Computed values

r²SCAN predicts that anti-NiAs-type MoH has an electronic density of states near the Fermi level (within about 0.4 eV) of 0.454 states/eV per atom and a highest zone-center phonon frequency of the computed cell of 1100 cm^-1.